First-principles data

H interstitial at the Σ11 (113)/[1-10] symmetric tilt GB in CoSi2 (fluorite structure), one solute atom per 0.94 nm²
functional: RPBE
remark: not checked against measurements; the fracture surfaces are metastable
Rice-Wang change in work of separation per solute atom, solute left in its as-cleaved position (negative if embrittling): -0.72 eV